DFT results

Compound; Space group; Functional; Theoretical band-gap energy [eV]
BaSrPt2Sn6; Amm2; SCAN; 0.00